Calculated properties

tetragonal ordered Hg0.5Cd0.5S2C2N2 (space group #82) | r²SCAN | one-dimensional rms displacement of Hg atoms at 0 K: 0.048 Å | one-dimensional rms displacement of Cd atoms at 0 K: 0.054 Å | one-dimensional rms displacement of C atoms at 0 K: 0.075 Å | one-dimensional rms displacement of N atoms at 0 K: 0.091 Å | one-dimensional rms displacement of S atoms at 0 K: 0.069 Å
orthorhombic In2S3 (space group #44) | r2SCAN+SOC | thermoelectric power of the undoped crystal parallel to the a axis at 900 K: -246 uV/K | thermopower S (undoped, b direction, 900 K): -722 uV/K | intrinsic c-axis thermopower at 900 K: -645 uV/K